Simulation summary

[RPBE on rescaled rev-vdW-DF2 geometries] Sb in place of one Si atom 2.6 Å below the Si/Ti-terminated Ti5Si3(0001) surface (remark: the same calculation in rev-vdW-DF2 missed its lab check on pure metals): substitution energy E_sub with SbH3 gas minus 3/2 H2 as the Sb reservoir and solid Si as the Si reservoir = 0.04 eV, ΔE_seg (this site minus the equivalent site at 5.1 Å depth) = -0.02 eV